triclinic Cs2Al2OSe3 in P-1 (temperature: 300) was studied in DFT (r2SCAN), where its phonon thermal conductivity κph in the direction where it is highest, from the Boltzmann equation with r2SCAN at 300 K equals 0.82 W/m·K, its κL (avg., isotopically pure, 300 K, r2SCAN-BTE) equals 0.42 W/m·K, its four-phonon (4ph) share of scattering among the phonons responsible for heat transport at 300 K from the Peierls–Boltzmann equation in r2SCAN equals 19.0 %, its phonon mean free path at which the normalized cumulative κL reaches 0.5 (BTE with r2SCAN, T = 300 K) equals 2.2 nm, its a-axis lattice thermal conductivity at 300 K (r2SCAN, phonon BTE) equals 0.29 W/m·K and its lattice contribution to the thermal conductivity along b at 300 K (Boltzmann transport, r2SCAN meta-GGA) equals 0.29 W/m·K.
PbLaBi3Si3O13 in P63 was studied in DFT (r2SCAN), where its bulk modulus B equals 78 GPa.
tetragonal PtVO4 in I41md was studied in r²SCAN+U, where its volumetric mass density equals 8.29 g/cc and its formation energy with respect to competing phases equals -4 meV atom⁻¹.
trigonal Zr4MoGe3 in P-31m was studied in DFT (r2SCAN), where its E_f equals -0.79 eV/atom.
Within DFT (r2SCAN), La2LuYTi4O10S4 in Amm2 is found to have a shear modulus of elasticity of 63 GPa and a tensile modulus of 163 GPa.
Within DFT (r2SCAN), Hf3GeN in Cmcm is found to have a volumetric mass density of 12.82 g/cc, a formation energy with respect to competing phases of -19 meV atom⁻¹, a cohesion energy of 6.77 eV/atom and an electronic DOS g(EF) of 0.40 per eV per atom.
Within r²SCAN+rVV10, tetragonal In4As3Te in I-42m is found to have an E_f of -0.27 eV/atom.
Within optB86b-vdW, tetragonal Pd2Pb4Bi5 in I4/mmm is found to have a net magnetic moment μ of 0.00 μ_B/atom.
Within DFT (r2SCAN), trigonal Rb3B3C12N3H2 in P321 is found to have an E_f of -0.42 eV/atom.
Within DFT (r2SCAN), hexagonal ZrRhBi in P63mc is found to have a bulk modulus B of 131 GPa.
Within r²SCAN+rVV10, orthorhombic Mg3H4O in Cmcm is found to have a bulk modulus B of 66 GPa.
Within r²SCAN+rVV10, monoclinic Sm3Ni6Sb5 in P21/m is found to have a shear modulus of elasticity of 39 GPa and a tensile modulus of 105 GPa.
monoclinic Ti5WO13 in C2 was studied in hybrid DFT (HSE06), where its net magnetic moment μ equals 0.00 μ_B/atom.
monoclinic ordered Cd0.5Zn0.5As2 in Pc was studied in r²SCAN+rVV10, where its volume equals 24.9 Å^3/atom.
monoclinic BaNi2 in P21/m was studied in r²SCAN+rVV10, quasi-harmonic to first order, where its mean αL (r²SCAN, 300–1000 K) equals 10.9 ppm/K, its r2SCAN thermal pressure coefficient at 300 K equals 0.58 MPa/K, its average Grüneisen parameter at 300 K (r2SCAN) equals 0.40 and its direction-averaged linear CTE at 300 K (r2SCAN+rVV10) equals 10 ppm/K.
cubic Nb6InSb in Pm-3 was studied in DFT (r2SCAN), where its E_f equals -0.20 eV/atom.